{"compound": "Sn8S3Se3Te2", "space_group": "Pm", "method": "LDA", "effective mass of electrons [m0]": 0.19}
{"compound": "TaVO5", "space_group": "Pm", "system": "at 3 GPa", "method": "PBE", "remark": "doubtful", "effective mass of electrons [m0]": 1.37}
{"compound": "Ga2NP", "space_group": "P-4m2", "method": "PBE", "effective mass of electrons [m0]": 0.08}
{"compound": "SrPbO2", "space_group": "P4/mmm", "method": "PBE", "effective mass of electrons [m0]": 0.12}
{"compound": "YInN2", "space_group": "R-3m", "method": "PBEsol", "effective mass of electrons [m0]": 0.16}
{"compound": "CaCN2", "space_group": "R-3m", "system": "+2.4% uniaxial strain along [11-20]", "method": "PBEsol", "effective mass of electrons [m0]": 0.62}
{"compound": "Sc2AsPO8", "space_group": "I-4m2", "system": "ε = +3% along [100], all other strain components zero", "method": "r²SCAN", "remark": "doubtful", "effective mass of electrons [m0]": 0.90}
{"compound": "In3Se2S", "system": "2D sheet", "method": "PBEsol", "effective mass of electrons [m0]": 0.20}
{"compound": "elpasolite Cs2NaYF6", "space_group": "Fm-3m", "method": "PBE", "effective mass of electrons [m0]": 0.47}
{"compound": "palladium ditelluride", "system": "2D sheet, biaxially strained in plane by +1%", "method": "r²SCAN", "remark": "doubtful", "effective mass of electrons [m0]": 0.53}
{"compound": "LaYLu2O6", "space_group": "Pm", "system": "uniaxial strain ε = +1% along [100]", "method": "revTPSS", "effective mass of electrons [m0]": 0.52}
{"compound": "ScBi2FeO6", "space_group": "R3", "system": "+1% biaxial strain in the (0001) plane", "method": "PBEsol+U", "remark": "doubtful", "effective mass of electrons [m0]": 2.70}
{"compound": "hafnium germanate", "space_group": "Cmmm", "method": "LDA", "effective mass of electrons [m0]": 0.32}
{"compound": "Ba2TiSnO6", "space_group": "P4/mmm", "system": "uniaxial strain ε = +2% along [100]", "method": "PBEsol", "effective mass of electrons [m0]": 0.39}
{"compound": "SnZrN2", "space_group": "Ima2", "method": "PBE", "effective mass of electrons [m0]": 0.41}
{"compound": "InGa5S6", "space_group": "Cm", "method": "r2SCAN+D3(BJ)", "remark": "doubtful", "effective mass of electrons [m0]": 0.44}
{"compound": "YSc2InN4", "space_group": "Pmm2", "system": "+2% (001) biaxial strain", "method": "rSCAN", "effective mass of electrons [m0]": 0.32}
{"compound": "SbNbTe5", "space_group": "Pm", "method": "PBEsol", "remark": "doubtful", "effective mass of electrons [m0]": 4.51}
{"compound": "SnPbHf2O6", "space_group": "Amm2", "method": "LDA", "effective mass of electrons [m0]": 0.33}
{"compound": "YSc2AlN4", "space_group": "Pm", "method": "LAK", "effective mass of electrons [m0]": 0.73}
{"compound": "AlB5P6", "space_group": "Cm", "method": "r²SCAN", "effective mass of electrons [m0]": 0.34}
{"compound": "tin disulfide", "system": "2D sheet", "method": "PBEsol", "effective mass of electrons [m0]": 0.37}
{"compound": "TlPbBr3", "space_group": "Pm-3m", "method": "LDA", "effective mass of electrons [m0]": 0.58}
{"compound": "yttrium orthoaluminate", "space_group": "Imma", "system": "+2% (001) biaxial strain", "method": "LDA", "effective mass of electrons [m0]": 0.78}
{"compound": "tribarium tungstate", "space_group": "R-3", "method": "WC", "effective mass of electrons [m0]": 1.00}
{"compound": "Ca2MgHgN2I2", "space_group": "Cmm2", "method": "PBEsol", "effective mass of electrons [m0]": 0.40}
{"compound": "BaCaTi2O6", "space_group": "Amm2", "system": "-1% biaxial strain in the (001) plane", "method": "LDA", "effective mass of electrons [m0]": 0.64}
{"compound": "Al8P3As5", "space_group": "R3m", "method": "RPBE", "effective mass of electrons [m0]": 0.36}
{"compound": "CaCdZnS3", "space_group": "P3m1", "method": "PBEsol+D3", "effective mass of electrons [m0]": 0.19}
{"compound": "Li5PS4Cl2", "space_group": "Amm2", "system": "-0.5% biaxial strain in the (001) plane", "method": "r²SCAN", "effective mass of electrons [m0]": 1.17}
{"compound": "AlBN2", "space_group": "P3m1", "system": "+1.5% (0001) biaxial strain", "method": "r²SCAN", "effective mass of electrons [m0]": 0.90}
{"compound": "PbZn3S4", "space_group": "P3m1", "method": "PW91", "effective mass of electrons [m0]": 0.67}